MgIn2SiP4 [Pmn21], start: r²SCAN by G0W0@r2SCAN → smallest direct quasiparticle gap from G0W0 on top of r2SCAN 2.59 eV, difference between the direct and fundamental band gaps (G0W0 from r2SCAN) 0.00 eV
half-Heusler BiMgLi [F4̄3m], start: r²SCAN by G0W0@r2SCAN → smallest direct quasiparticle gap from G0W0 on top of r2SCAN 1.52 eV, difference between the direct and fundamental band gaps (G0W0 from r2SCAN) 0.00 eV; vs experimental value: band gap 0.4 eV (antifluorite type)
SrKCl₃ [Cmcm] by G0W0@r2SCAN → smallest direct quasiparticle gap from G0W0 on top of r2SCAN 8.51 eV, difference between the direct and fundamental band gaps (G0W0 from r2SCAN) 0.00 eV
Ta₂CaO₆ [Pmc2₁], start: r²SCAN by G0W0@r2SCAN → smallest direct quasiparticle gap from G0W0 on top of r2SCAN 4.90 eV, difference between the direct and fundamental band gaps (G0W0 from r2SCAN) 0.00 eV
Li₇AsSe₂ [I4/mmm], start: r²SCAN by G0W0@r2SCAN → smallest direct quasiparticle gap from G0W0 on top of r2SCAN 3.49 eV, difference between the direct and fundamental band gaps (G0W0 from r2SCAN) 0.77 eV
ZrK₂O₃ [C2/m], start: r²SCAN by G0W0@r2SCAN → smallest direct quasiparticle gap from G0W0 on top of r2SCAN 6.49 eV, difference between the direct and fundamental band gaps (G0W0 from r2SCAN) 0.00 eV
VNa₂KO₄ [Pmn2₁], start: r²SCAN by G0W0@r2SCAN → smallest direct quasiparticle gap from G0W0 on top of r2SCAN 7.03 eV, difference between the direct and fundamental band gaps (G0W0 from r2SCAN) 0.11 eV
KB2F7 [P21/c] by G0W0@r2SCAN → smallest direct quasiparticle gap from G0W0 on top of r2SCAN 13.80 eV, difference between the direct and fundamental band gaps (G0W0 from r2SCAN) 0.01 eV
InAlSb2 [I-42d], start: r²SCAN by G0W0@r2SCAN → smallest direct quasiparticle gap from G0W0 on top of r2SCAN 1.42 eV, difference between the direct and fundamental band gaps (G0W0 from r2SCAN) 0.00 eV